First-principles data

At the DFT (r2SCAN) level, Si₂(CN₂)N₂ (Aea2, No. 41) shows a volume of 13.2 Å³ per atom.